{"formula": "YAu₂Zn₅", "sg": "#71", "xc": "PET-OMAD-S (machine-learned potential)", "ΔH_f [eV atom⁻¹]": -0.36}